First-principles data

Crystal, Space group, Case, Theory, Remark, Result
amorphous ternary oxide containing indium and gallium in a mole ratio of 1 to 1, -, "Ga atom (bonded to 4 O; 3.91 Å from the defect) at an O vacancy holding one H (charge -1; as H on metal; the missing O was bonded to 1 In and 2 Ga; nearest metals Ga at 1.6 Å, Ga at 1.6 Å, In at 2.3 Å, In at 3.4 Å and Ga at 3.6 Å)", HSE06 on r²SCAN geometries, "such values missed their lab check; a learned potential made the glass; metals trap two of the electrons, and in HSE06 such forms are almost never as stable as charge +1", quadrupole interaction constant C_Q of the ⁷¹Ga nucleus 9.7 MHz
fluorite CaF₂, -, "La-for-Ca substitution next to a F-site vacancy (LaCa–VF), in its lowest form at each charge", HSE06, the supercell may bias an open shell's anisotropy; not checked against measurements, "slope of defect formation energy vs. (001) biaxial tensile strain, charge state +1, Fermi level at VBM -76 meV/%; rate of change of the formation energy with uniaxial-stress tensile strain along [110], q = +1, Fermi energy at the valence band edge, lowest value over orientations -24 meV/%; max. dE_f/dε over orientations (uniaxial stress ∥ [110], tensile ε > 0, q = +1, EF = E_VBM) -16 meV/%"
Pt(CO)_ads → Pt_ads + CO_ads on platinum (111), -, -, harmonic transition-state theory on RPBE//rev-vdW-DF2, -, "log₁₀ of the forward rate constant kf (s⁻¹) at 200 °C 3.7; log₁₀ of the forward rate constant kf (s⁻¹) at 300 °C 5.3; log₁₀ of the forward rate constant kf (s⁻¹) at 400 °C 6.3; 300 °C reverse rate constant per site at unit coverages, log10(k/s⁻¹) 10.6"
Si* on Ru(0001) with 12.6 pre-adsorbed Si* per nm², -, 1.59 nm² cell, r²SCAN+rVV10//rev-vdW-DF2, the same calculation in rev-vdW-DF2 missed its lab check on clean surfaces; the layer has a lower arrangement that the search missed; the search may have missed a lower arrangement of the layer, formation energy w.r.t. SiH₄(g) + H₂(g) -0.97 eV
bare Ir(111), -, "band of the symmetric Ta-Cl stretch of Cl bonded to Ir and Ta (one mode per cell) at the reacting site after the step TaCl5 → TaCl4* + Cl*, 1.0 nm² cell", rev-vdW-DF2, not checked against measurements; the product may have lower forms, absolute IR intensity A per cell (E-field perpendicular to the surface) 0.8 km/mol
glassy Zr₂Al₂O₇, -, "reaction Zr-O + NH3 → Zr-NH2 + H-O of one molecule with one Zr-O bond, at one 2.02 Å bond picked as typical, with the attacked Zr bonded to 7 O, and the leaving O to 1 Al and 2 Zr at angles of 106° and 121° to the bond", r²SCAN+rVV10, this method missed its lab check on reaction energies; a learned potential made the glass; other bonds change too; the search is unsure in glasses with a metal; the attacked bond doesn't fully break; includes a lasting rearrangement of the glass, ΔrG at 25 °C and gas partial pressures of 1 bar each 2.61 eV; ΔrG at 400 °C and gas partial pressures of 1 bar each 3.29 eV; ΔrG at 900 °C and gas partial pressures of 1 bar each 4.16 eV
H-covered Si(111) with one adatom bound to each topmost Si, -, "etch step Br2(g) → Br (on a further Si) + Br (on a further Si), with the surface's Si-Si parted, and Si-H formed (the first reaction of Br2 near the Ge-Si back bond of (*Si)GeBr3), 1.15 nm² cell", r²SCAN+rVV10, -, "zero-point vibrational energy (ZPVE) correction to the barrier height from the adsorbed state 0.00 eV; ΔE_ZPE of the transition state vs. separated reactants 0.01 eV; zero-point energy correction to the adsorption energy prior to reaction 0.01 eV; ΔZPE of reaction, from isolated reactants to product 0.02 eV"
zinc-blende ZnS, -, "Zn-site vacancy next to a Zn-site vacancy (VZn–VZn), charge -2, atom: Zn with 3 S at 2.25 to 2.28 Å, 4.1 Å from the defect", r2SCAN, -, ground-state partial charge on zinc from Bader analysis 0.91 e; shift in the QTAIM atomic charge of Zn from its value in the defect-free crystal -0.03 e
ferroelectric orthorhombic HfO₂, -, "C-for-O substitution (CO), on the O site with 4 Hf neighbours at a mean 2.18 Å, net spin 1 μB at charge +3 and 0 μB at charge +2", DD-r²SCAN, it has rearranged away from the named sites, ΔQ (+3/+2) 2.95 amu^½ Å; largest atomic displacement between the +3 and +2 charge states 0.17 Å
"amorphous mixed oxide of indium, gallium and zinc in the atomic proportions 1:1:4", -, "Zn atom (bonded to 4 O; 3.92 Å from the defect) at an O vacancy (charge 0; the missing O was bonded to 3 Zn; nearest metals Zn at 1.6 Å, Zn at 1.7 Å, Zn at 2.1 Å, Zn at 3.0 Å and Zn at 3.0 Å)", r2SCAN, not checked against measurements; a learned potential made the glass; with the core hole its sign may differ, initial-state chemical shift of the Zn 1s binding energy from its mean in the defect-free film -0.25 eV; initial-state ΔBE(Zn 1s) vs. the same atom without the defect 0.04 eV
α-Al₂O₃, "R3̄c, no. 167", "Zn-for-Al substitution next to interstitial H (Zn_Al–Hᵢ), net spin 1 μB at charge -1 and 0 μB at charge -2", HSE06, one charge is never the lowest (negative U); the pair isn't bound at some charges; such values missed their lab check, emission linewidth at 0 K for hole capture by the -2 charge state 0.77 eV
In_1 on clean InP(110), -, unreacted with the surface, PBEsol, the same calculation in r2SCAN+rVV10 missed its lab check, adsorption energy relative to the isolated gas-phase atom (positive = exothermic) 2.13 eV
"O/Mo(110) (2×1), θ = 0.5 ML, threefold-hollow adsorption", -, "one impact of a neutral 25 eV Xe atom, incident along the normal, aimed at a point 0.1 Å from the highest Mo atom, on a line that passes 1.77 Å from O 1.1 Å above the top and 1.78 Å from O 1.1 Å above the top, slab at 0 K", PBEsol on r²SCAN geometries, "not checked against measurements; one trajectory, not a mean", "ΔE from the pre-impact slab and free projectile to the relaxed slab and everything that left it, at rest 0.34 eV"
regular near-interfacial C-C bond in SiO₂-on-4H-SiC model 4 (polar basal planes), -, "1.1 Å into the 4H-SiC from interface 1, the Si face, (0001), of 4H-SiC against SiO2, total charge 0, reaction: C-C + H2S → C-SH + H-C", r2SCAN, one path at one site in one model; an end point may not be fully relaxed; the path dips below its end; not checked against measurements, "FS energy referenced to the separated reactants, neutral site and gas-phase H₂S 2.83 eV"
protolytic elimination of HF from NbF₅ + CH₃SH to form Nb(CH₃S)F₄ in the gas phase, -, -, transition-state theory with Eckart tunneling on CCSD(T)//ωB97X-D3(BJ), "the same calculation in ωB97M-V missed its lab check on rates; its basis overbinds saddles with such heavy atoms, so the barrier is probably too low", decadic logarithm of the reaction rate constant in cm³ per molecule per second at 100 °C in the high-pressure limit -19.3; decadic logarithm of the reaction rate constant in cm³ per molecule per second at 200 °C in the high-pressure limit -18.2; decadic logarithm of the reaction rate constant in cm³ per molecule per second at 300 °C in the high-pressure limit -17.4; decadic logarithm of the reaction rate constant in cm³ per molecule per second at 400 °C in the high-pressure limit -16.8
zinc-blende GaAs, -, "Be-for-Ga substitution next to an As-site vacancy (BeGa–VAs), charge +1, spin 1/2, about Cs symmetry, nucleus: As with 4 Ga at 2.45 to 2.47 Å, 2.46 Å from the atom with the most spin, mean of 2 alike", PBEsol on HSE06 geometries, this charge is never the stable one; the isotropic part lacks core polarization; in a test radical the isotropic part was over 25% off the all-electron value, "A_iso(⁷⁵As) 15.8 MHz; b(⁷⁵As) (anisotropic hf term, A∥ = a + 2b) 11.4 MHz"
Al₂O₃/Si(001) interface, -, O atom (bonded to 2 Al at 1.69 to 1.71 Å with an angle of 121°; 3.2 Å from the defect's centre; 2.4 Å into the amorphous Al2O3 from the interface) at a Si dangling bond (backed by two Si and one O) (charge 0; spin moment 1 μB; 0.6 Å into the Si from the interface) in a stack, r²SCAN ΔSCF on HSE06 geometries, atoms' shifts narrowly missed their lab check; one small model of the interface; the mean of any spin-split line, core-level shift (CLS) of O 1s from its mean binding energy inside the pristine (defect-free) amorphous Al₂O₃ -1.25 eV
(V_O + H) near the interface of amorphous SiO₂ with overlying orthorhombic Hf₀.₅Zr₀.₅O₂(100), -, 5.9 Å into the orthorhombic Hf0.5Zr0.5O2 from interface 1, r2SCAN, one site in one model; a metastable level in HSE06; the passivant doesn't stay bonded at the defect; its depth differs with its charge; the same calculation in HSE06 missed its lab check, (+2/+1) charge transition level above the VBM of orthorhombic Hf₀.₅Zr₀.₅O₂ 0.41 eV
CoTi, "Pm3̄m, no. 221", "interstitial C (Cᵢ), most stable site, C next to 2 Co and 4 Ti, C taken from diamond", PBEsol on rescaled r²SCAN geometries, "not checked against measurements; run without spin, though r2SCAN and PBEsol would make the crystal ferromagnetic", solution energy without ZPE correction -0.80 eV
tetragonal SrTiO₃, -, "Ir-for-Ti substitution (IrTi), charge -1, atom: O with 1 Ti at 1.88 Å, 1 Ir at 2.01 Å and 4 Sr at 2.68 to 2.85 Å, 2.0 Å from the defect", PBEsol ΔSCF on r²SCAN geometries, such values missed their lab check, O 1s binding energy shift with respect to the corresponding site in the pristine bulk 0.60 eV; O 1s core-level binding energy shift relative to the average over O sites in the perfect crystal 0.60 eV
clean (110) surface of InAs, -, "reaction SiH3(NiPr2) → SiH3* + NiPr2* (dissociative adsorption), 1.57 nm² cell", RPBE//r²SCAN+rVV10, not checked against measurements, "adsorption energy before reaction (negative if bound) 0.76 eV; ΔE_rxn from the separated reactants to the product 1.20 eV; energy change from the separated reactants to the product, at the best site located 1.07 eV"
clean NiSi(010) surface (indexed in Pnma with b as the shortest axis), -, "surface Ni atom (bonded to 4 Si, and to 2 C of the adsorbate; 0.1 Å above the adsorbate-free surface's top heavy atom) beside intact adsorbed CoCp2, coverage 0.89 per nm²", PBEsol ΔSCF on r²SCAN+rVV10 geometries, "its lab check passed, but had no case like this; the thin slab distorts; the surface is metastable, as it has a lower form; partly dissociated, with a bond stretched by over 18%; a bond of the surface opens", binding energy offset of the nickel 2p3/2 photoemission peak from the substrate's own peak -0.72 eV
Si dangling bond back-bonded to two O and one Ge near the SiO₂/Ge(001) interface, -, "1.1 Å into the amorphous SiO2 from interface 2, Fermi level at the VBM of Ge, against H2 molecules", r2SCAN, one site in one model; not checked against measurements, "defect formation energy from the H-passivated site, charge state +1 0.44 eV; defect formation energy from the H-passivated site, charge state -1 2.09 eV"
rutile SnO₂, -, "Y-for-Sn substitution (YSn), charge +1, spin 1, about C2v symmetry", DD-PBE0 on HSE06 geometries, -, total spin population on the O atoms 2.04 electrons; total spin population on the Sn atoms -0.03 electrons; total spin population on the Y atoms -0.01 electrons
wurtzite AlN, -, "Co-for-Al substitution (CoAl), charge -1, spin 3/2, about C3v symmetry, nucleus: Co with 4 N at 2.02 to 2.03 Å, part of the defect and with the most spin", HSE06, not checked against measurements, quadrupolar coupling constant CQ of ⁵⁹Co -6.22 MHz; η 0.00
Ti₂AlN, "P6₃/mmc, no. 194", "vacancy-mediated Ta diffusion, on Al's site, paired with a vacancy of Al", PBEsol on r²SCAN geometries, the same calculation in r2SCAN missed its lab check; diffusion in real samples may be far faster, "activation energy of diffusion with equilibrium vacancies, referenced to bulk Al 4.07 eV"
amorphous ternary oxide containing gallium and zinc in a mole ratio of 2 to 1, -, "Ga atom (bonded to 4 O at 1.80 to 1.88 Å), defect-free, quenched sample 8", HSE06 on r²SCAN geometries, such values missed their lab check; a learned potential made the glass, quadrupole interaction constant C_Q of the ⁷¹Ga nucleus -19.2 MHz
"Si₀.₅Ge₀.₅(100)-(2×1):H, one H per dimer atom, with an Cl areal density of 0.8 nm⁻² replacing H", -, "recoil ejection of SiCl from the surface, kick along the outward normal to the group SiCl as a whole, which has 3 Si-Ge bonds to the surface and whose Si lies 1.94 Å below the highest atom, 1.22 nm² cell at 0 K", HSE06 on r²SCAN geometries, not checked against measurements, energy cost of removing a neutral SiCl group with both fragment and surface held rigid 5.92 eV
ordered Hf₀.₅Zr₀.₅O₂, "Pc, no. 7", "N-for-O substitution next to a Si-for-Hf substitution (NO–SiHf), polar orthorhombic phase, Hf and Zr in alternate (001) planes, charge +2, at a 4-fold site of O, C1 symmetry, local vibrational mode: the 2nd highest of 4", r2SCAN, "its lab check passed, but had no case like this", vibrational frequency in the harmonic approximation 919 cm^-1; harmonic wavenumber for ²⁸Si → ³⁰Si isotopic substitution at the Si atom of the defect 907 cm^-1; harmonic frequency ω with an O atom 1.64 Å away from the defect's Si labeled as ¹⁸O instead of ¹⁶O 903 cm^-1
additional O atom in a-W₂N, -, "in one cell, at the most stable site, with nearby atoms W 2.03, W 2.03, W 2.10, W 2.35 Å away, without zero-point energy", r2SCAN, "not checked against measurements; a cell of the glass isn't fully settled; a most stable site has a host atom moved to another place, and a lower one may have been missed; a learned potential made the glass", solution energy per atom at the most stable site relative to triplet O₂ gas -2.99 eV
Ti(CH₃)Cl₃ on Al-terminated Al₃Ti(110) with 10.0 Cl atoms per nm² preadsorbed, -, 1.4 nm² cell, RPBE//rev-vdW-DF2, the same calculation in rev-vdW-DF2 missed its lab check on clean surfaces; the surface itself rearranges; an adsorbed state may be short-lived; the layer has a lower arrangement that the search missed; may include a further rebuilding of the surface, E_ads (negative if bound) 0.27 eV
hydroxylated wurtzite ZnO(0001) with 5.6 bridging OH/nm², -, "reaction OH* + HCOOH → O2CH* + H2O (surface group's replacement), 1.08 nm² cell", RPBE//r²SCAN+rVV10, not checked against measurements; the polar slab has an unscreened field, "energy of the separated products relative to the separated reactants, at the best site found -0.73 eV"